Simulation summary

Q: What does transition-state theory on rev-vdW-DF2//r2SCAN+rVV10 (no better than guessing on published processes) give for the initial uptake of bis(ethylbenzene)molybdenum with no inhibitor on clean Mo(110) vs. amorphous TiO2 with 4.1 OH/nm² (p_precursor = 10 Pa) (remark: this method missed its lab check on sticking probabilities; first steps on ideal surfaces, not a film's selectivity; one patch of a glass that a learned potential made; the limits are for a further step that takes 1 s or no time; this approach missed its lab check on selectivity; uptake on Mo(110) may be too high; uptake on TiO2 may be too low)?
A: The lower limit of log_10[R_uptake(Mo(110))/R_uptake(TiO2)] at 150 °C is 0.0, the lower limit of log_10[R_uptake(Mo(110))/R_uptake(TiO2)] at 250 °C is 5.7, the lower limit of log_10[R_uptake(Mo(110))/R_uptake(TiO2)] at 350 °C is 5.8, the upper limit of the log10 uptake-rate ratio Mo(110)/TiO2 at 150 °C is 6.8, the upper limit of the log10 uptake-rate ratio Mo(110)/TiO2 at 250 °C is 9.2 and the upper limit of the log10 uptake-rate ratio Mo(110)/TiO2 at 350 °C is 10.9.